Formula, Symmetry, Method, Result
C10H13NO5, #2, r2SCAN+rVV10, effective hole mass along a direction 7 degrees from the crystallographic b axis 1.6 m_0; mh at 12° to [100] 3.0 m_0
Mg2MnAsO6, P1, r2SCAN+U, EFG tensor eigenvalue Vzz for Mn -4.42 ×10²¹ V/m²; electric field gradient asymmetry η at the manganese nucleus 0.13; Mn quadrupolar coupling constant CQ (absolute value) 35.3 MHz; highest nuclear quadrupole resonance frequency of manganese 10.5 MHz; EFG tensor eigenvalue Vzz for As -8.36 ×10²¹ V/m²; electric field gradient asymmetry η at the arsenic nucleus 0.07